Computed values

Mg₂Ru₅AlB₂ [#127] by r²SCAN -> mean Bader basin volume (Mg) 5.2 Å³, mean Bader basin volume (Ru) 19.2 Å³, mean Bader basin volume (Al) 5.7 Å³, mean Bader basin volume (B) 7.8 Å³